First-principles data

r2SCAN molecular dynamics predicts that the recoil ejection of Al from the surface of bare α-Al2O3(0001) (kick along the outward normal to the Al atom, which has 3 Al-O bonds to the surface and is outermost, 1.37 nm² cell at 0 K, one trajectory after a recoil of 16.96 eV) has a force pulling the Al back (at 51.98 fs) of 1.38 eV/Å and a force pulling the Al back (at 63.35 fs) of 0.85 eV/Å.

r2SCAN molecular dynamics gives the recoil ejection of Al from the surface of clean Al(100) surface (kick 50° from the outward normal at a random open azimuth to the Al atom, which has 8 Al-Al bonds to the surface and is outermost, 1.27 nm² cell at 0 K, one trajectory after a recoil of 7.923 eV) a force pulling the Al back (at 10.91 fs) of 0.22 eV/Å, a force pulling the Al back (at 21.13 fs) of -0.28 eV/Å, a force pulling the Al back (at 31.61 fs) of 0.39 eV/Å, a force pulling the Al back (at 42.28 fs) of 0.71 eV/Å, a force pulling the Al back (at 54.71 fs) of 0.84 eV/Å and a force pulling the Al back (at 66.2 fs) of 1.12 eV/Å.